At the hybrid DFT (HSE06) level, a neutral hydrogen interstitial defect (H_i) in strontium lanthanum silver selenide SrLaAgSe3 (Cmcm) (vs. pure elements, 36 atoms/cell) (remark: doubtful: it includes the strain energy of another functional's geometry) shows a formation energy of 2.24 eV.